First-principles data

Sn2SeS3 (space group R-3m, rhombohedral) | r2SCAN+SOC | heat of formation: -0.48 eV/atom